Computed values

With r2SCAN+rVV10, we obtain for a surface Ru atom (bonded to 6 Al and 4 Ru, and to I of the adsorbate; 0.1 Å above the adsorbate-free surface's top heavy atom; one of 4 alike) beside intact adsorbed SiI4 on bare RuAl(110) (coverage 1.00 per nm²) (remark: at best metastable, as a reacted form is lower) a shortest bond length Ru-Al of 2.54 Å, a longest bond length Ru-Al of 2.64 Å, a shortest bond length Ru-Ru of 2.94 Å, a longest bond length Ru-Ru of 3.03 Å and a bond length Ru-I (to the adsorbate) of 2.75 Å.